Simulation summary

Within B2GP-PLYP-D3(BJ)//ωB97X-D3(BJ), gaseous Sc(iPr)Cl2 (name: dichloro(isopropyl)scandium) (remark: not checked against measurements) is found to have a vertical ionization energy of 8.73 eV, an adiabatic ionization energy (rearranged cation) of 7.94 eV, an E(neutral) − E(anion) with both at the neutral equilibrium geometry of 0.62 eV, an AEA (anion rearranges) of 1.10 eV and a VDE of the anion after isomerisation of 1.50 eV.
gaseous Ir(NMe2)2 (name: bis(dimethylamido)iridium) was studied in CCSD(T)//ωB97X-D3(BJ) (remark: not checked against measurements), where its vertical ionization energy equals 7.48 eV, its E(neutral) − E(anion) with both at the neutral equilibrium geometry equals 1.12 eV, its EA_ad equals 1.22 eV and its negative-ion vertical detachment energy equals 1.18 eV.
Within B2GP-PLYP-D3(BJ)//ωB97X-D3(BJ), gaseous Mg(NHMe)(NEtMe) (name: (ethylmethylamido)(methylamido)magnesium) (remark: not checked against measurements) is found to have a vertical ionization energy of 7.37 eV, an IE_ad of 7.09 eV, an EA_ad of 0.27 eV and a negative-ion vertical detachment energy of 0.91 eV.
Within PBE0-D3(BJ)//ωB97X-D3(BJ), gaseous Ti(NCO)(NMe2)3 (name: tris(dimethylamido)(isocyanato)titanium) (remark: not checked against measurements) is found to have a vertical ionization energy of 7.94 eV, an IE_ad of 7.19 eV, an EA_ad of 0.83 eV and a negative-ion vertical detachment energy of 1.46 eV.
Within ωB97M-V//ωB97X-D3(BJ), gaseous CoCl2(thf) (name: dichloro(tetrahydrofuran)cobalt) (remark: not checked against measurements) is found to have a vertical ionization energy of 9.48 eV, an IE_ad of 9.00 eV, an E(neutral) − E(anion) with both at the neutral equilibrium geometry of 1.23 eV, an adiabatic electron affinity (AEA) with the anion as a loose complex of fragments of 1.83 eV and a VDE of the anion (dissociated into weakly bound fragments) of 2.98 eV.
gaseous PMe2(NEtMe) (name: (ethylmethylamino)dimethylphosphine) was studied in r²SCAN-D4//ωB97X-D3(BJ) (remark: not checked against measurements), where its vertical ionization energy equals 7.81 eV and its IE_ad equals 6.81 eV.
gaseous Y(iPr-fmd)3 (name: tris(N,N'-diisopropylformamidinato)yttrium) was studied in B2GP-PLYP-D3(BJ)//ωB97X-D3(BJ) (remark: not checked against measurements), where its vertical ionization energy equals 7.28 eV and its IE_ad equals 6.89 eV.
Within r²SCAN-D4//ωB97X-D3(BJ), gaseous Ti(CF3)4 (name: tetrakis(trifluoromethyl)titanium) (remark: not checked against measurements) is found to have a vertical ionization energy of 10.68 eV, an E(neutral) − E(anion) with both at the neutral equilibrium geometry of 2.76 eV, an EA_ad of 3.50 eV and a negative-ion vertical detachment energy of 3.91 eV.
Within r²SCAN-D4//ωB97X-D3(BJ), gaseous InCl2(hmds) (name: (bis(trimethylsilyl)amido)dichloroindium) (remark: not checked against measurements) is found to have a vertical ionization energy of 8.43 eV, an IE_ad of 8.03 eV, an E(neutral) − E(anion) with both at the neutral equilibrium geometry of 0.41 eV, an EA_ad of 2.05 eV and a negative-ion vertical detachment energy of 3.17 eV.
gaseous AlCl3(py) (name: trichloro(pyridine)aluminium) was studied in CCSD(T)//ωB97X-D3(BJ) (remark: not checked against measurements), where its vertical ionization energy equals 10.75 eV, its IE_ad equals 9.94 eV, its E(neutral) − E(anion) with both at the neutral equilibrium geometry equals 0.85 eV, its EA_ad equals 1.37 eV and its negative-ion vertical detachment energy equals 1.65 eV.
gaseous Cr(CO)4(SMe2) (name: tetracarbonyl(dimethyl sulfide)chromium) was studied in ωB97M-V//ωB97X-D3(BJ) (remark: not checked against measurements; the double hybrid and the other functionals disagree), where its vertical ionization energy equals 7.07 eV.
Within ωB97M-V//ωB97X-D3(BJ), gaseous Sc(OEt)3 (name: triethoxoscandium) (remark: not checked against measurements) is found to have a vertical ionization energy of 9.32 eV, an IE_ad of 8.69 eV, an E(neutral) − E(anion) with both at the neutral equilibrium geometry of 0.01 eV, an EA_ad of 0.18 eV and a negative-ion vertical detachment energy of 0.55 eV.
Within PBE0-D3(BJ)//ωB97X-D3(BJ), gaseous Al(OH)(Me-amd)2 (name: bis(N,N'-dimethylacetamidinato)(hydroxo)aluminium) (remark: not checked against measurements) is found to have a vertical ionization energy of 7.15 eV and an IE_ad of 6.91 eV.
Within r²SCAN-D4//ωB97X-D3(BJ), gaseous MnCp(C2H4)(CO)2 (name: dicarbonyl(cyclopentadienyl)(ethylene)manganese) (remark: not checked against measurements) is found to have a vertical ionization energy of 7.37 eV and a VDE of the anion (dissociated into weakly bound fragments) of 1.88 eV.
Within CCSD(T)//ωB97X-D3(BJ), gaseous PdCp(allyl) (name: (allyl)(cyclopentadienyl)palladium) (remark: not checked against measurements) is found to have a vertical ionization energy of 7.24 eV, an IE_ad of 6.98 eV, an AEA (anion rearranges) of 0.32 eV and a VDE of the anion after isomerisation of 1.22 eV.
Within CCSD(T)//ωB97X-D3(BJ), gaseous SiMe2(NHtBu) (name: (tert-butylamido)dimethylsilicon) (remark: not checked against measurements) is found to have a vertical ionization energy of 6.50 eV, an IE_ad of 5.42 eV, an E(neutral) − E(anion) with both at the neutral equilibrium geometry of 0.31 eV, an EA_ad of 0.93 eV and a negative-ion vertical detachment energy of 1.67 eV.